K4OBr2 (#139) by HSE06 → calculated smallest direct band-gap energy Eg,dir 2.20 eV
Cd2Si2AsP3 (C2) by HSE06 → calculated smallest direct band-gap energy Eg,dir 1.88 eV, calculated E_gap with SO coupling 1.87 eV
Cu2HgSiTe3Se (Cm) by HSE06 → calculated smallest direct band-gap energy Eg,dir 0.78 eV, calculated E_gap with SO coupling 0.55 eV
Ba5SnIr4O18 (#1) by HSE06 → calculated smallest direct band-gap energy Eg,dir 0.90 eV